First-principles data

| formula | symmetry | theory | conduction-band effective mass [m_0] |
|---|---|---|---|
| C10H7ClO | Pna2_1, orthorhombic | r2SCAN+rVV10 | 2.40 |
| La5Ta2O12 | C2/m | r2SCAN | 6.40 |
| Ba3NbO6 | P1, triclinic | r2SCAN | 8.30 |
| Ag2GaBO4 | I-4, tetragonal | r2SCAN | 0.33 |